Co4Ni5 (1 0 0) (#139), film thickness 7.4 Å | SOGGA (remark: doubtful: it includes the strain energy of another functional's geometry) | surface energy: 2.9 J/m^2
Pt2SnBi (11-20) (#187), film thickness 10.6 Å | AM05 (remark: doubtful: it includes the strain energy of another functional's geometry) | surface energy: 1.0 J/m^2
delta-platinum dibismuthide (1 0 0), film thickness 11.2 Å | HISS+SOC (remark: doubtful: it includes the strain energy of another functional's geometry) | surface energy: 1.0 J/m^2
Pb2SSe (Fmmm), (010) surface, 15.0 Å film | BEEF-vdW (remark: doubtful: it includes the strain energy of another functional's geometry) | surface energy: 0.3 J/m^2
Sc2TeSe (R-3m), (11-20) surface, 13.8 Å film | HSE06 hybrid DFT (remark: doubtful: it includes the strain energy of another functional's geometry) | surface energy: 0.8 J/m^2
Cs2WO2F4 (0 1 0) (#12), film thickness 9.2 Å | DFT (PBEsol) | surface energy: 0.2 J/m^2
FeCr2Se4 (1 1 0) (#12), film thickness 17.0 Å | MACE-MPA-0 (machine-learned potential) | surface energy: 0.5 J/m^2
NaPSe3 (1 0 0) (#2), film thickness 5.9 Å | SG4 (remark: doubtful: it includes the strain energy of another functional's geometry) | surface energy: 0.1 J/m^2
MgHg2SSe2 (Cmc21), (010) surface, 10.9 Å film | DFT (PBEsol) | surface energy: 0.3 J/m^2
ScCuOS (1 0 0) (#129), film thickness 14.4 Å | HSE06 hybrid DFT (remark: doubtful: the cells may differ in a second way, such as a distortion that only some of them made, so their differences needn't come from the stated change) | surface energy: 0.6 J/m^2
BaLaPd2Sb2 (11-20) (#164), film thickness 4.6 Å | MACE-MPA-0 (machine-learned potential) | surface energy: 0.8 J/m^2
HfMoO4 (Cmmm), (100) surface, 6.7 Å film | PBEsol+SOC (remark: doubtful: it includes the strain energy of another functional's geometry) | surface energy: 1.0 J/m^2
La2InGe (0 1 0) (#38), film thickness 4.6 Å | MACE-MPA-0 (machine-learned potential) | surface energy: 0.9 J/m^2
Y2Cu2Ga (C2/c), (100) surface, 9.1 Å film | r2SCAN meta-GGA | surface energy: 1.2 J/m^2
Sc4ZrAg5 (P4/mmm), (110) surface, 4.7 Å film | r²SCAN+D3(BJ)-ATM | surface energy: 1.4 J/m^2
ordered Mg0.5Zn0.5O (0 0 1) (#141), film thickness 6.4 Å | DFT (PBEsol) | surface energy: 0.9 J/m^2